Computed values

crystal	symmetry	system	functional	remark	result	measured
Cd2Zn5S7	R3m	P substituting for S (site 5 of 7), 1 in 21	MACE-MPA-0 (machine-learned potential)	-	energy of substitution 1.51 eV	-
orthorhombic perovskite lanthanum gallate	-	germanium substitutional on oxygen (GeO) (site 1 of 2), 1 out of 24	hybrid DFT (HSE06)	-	calculated width of the largest electronic gap close to EF 2.834 eV; calculated energy gap between occupied and unoccupied states 2.834 eV	undoped LaGaO3 (orthorhombic perovskite, Pnma): band gap 4.4 eV
NiAs-type titanium monosulfide	-	zirconium substitutional on titanium (ZrTi), 1 out of 18	DFT (r2SCAN)	-	N(E) within ~0.4 eV of EF 0.609 states/eV per atom	-
CoHf2N2(001) surface	I4/mmm, no. 139	5.8 Å thin film	rMS-RPBEl	doubtful: it includes the strain energy of another functional's geometry	E_surf 1.13 J/m²	-
α-mercury sulfide	-	-	r²SCAN0	-	calculated width of the largest electronic gap close to EF 3.203 eV; calculated energy gap between occupied and unoccupied states 3.203 eV	band gap 2.0 eV (α (cinnabar, hexagonal))
1T-platinum diselenide	-	lithium substitutional on platinum (LiPt), 1 out of 9	hybrid DFT (HSE06)	-	N(E) within ~0.4 eV of EF 0.235 states/eV per atom	-
Al3Ag4	R3m, no. 160	neutral silver-on-aluminum antisite (AgAl) (site 2 of 3), supercell of 28 atoms	DFT (PBEsol)	-	N(E) within ~0.4 eV of EF 0.289 states/eV per atom	-
ZrIn3	I4/mmm	(100) surface, 10.6 Å film	r²SCAN+SOC	-	workfunction 4.23 eV	-